Computed values

Task: estimate the r2SCAN meta-GGA result for neutral B(i) in SrYPt2P2 (strontium yttrium platinum phosphide) in P-3m1 (24-atom supercell).
Answer: electronic density of states near the Fermi level (within about 0.4 eV) 0.316 states/eV per atom

Q: What does r²SCAN+D3(BJ)-ATM give for N(O) (site 1 of 3) in AlHfNbO6 (aluminum hafnium niobium oxide) in P4_2nm (doped with 4.17% nitrogen)?
A: The total spin moment per cell is 1 μ_B and the largest single-site spin moment (m_max) is 0.687 μ_B.

Task: estimate the HSE06 hybrid DFT result for a (11-20)-oriented surface of BaPd2Au intermetallic in R-3m (11.6 Å thick layer).
Answer: work function φ 3.47 eV

Q: What does HISS give for a (10-10)-oriented surface of W3Mo3Al2 intermetallic in R32 (4.0 Å thick layer)?
A: The calculated band gap Eg is 0.00 eV.